Calculated properties

compound & case & theory & remark & magnetic moment within the NH3's atomic spheres (at 125.02 fs) [μB] \\
\hline
a-Si3N4 with NH2 and NH (reconstructed) + 3.4 HCl nm⁻² & recoil ejection of NH3 from the surface, single trajectory, recoil energy 4.206 eV, whole NH3 group kicked along the outward surface normal, 1 N–Si bond to the surface, group's N atom 2.00 Å below the topmost atom, 1.16 nm² cell, 0 K & r²SCAN molecular dynamics & may be off, as the trajectory didn't conserve energy well; a learned potential made the glass & 0.00 \\